formula	symmetry	method	result
MgBeSi2As4	I-4	HSE06	computed least direct gap 1.78 eV; computed band gap with spin-orbit coupling 1.68 eV; density 3.82 g/cm³; energy above competing phases 49 meV/atom
Be7H12F2	P32	HSE06	computed least direct gap 7.44 eV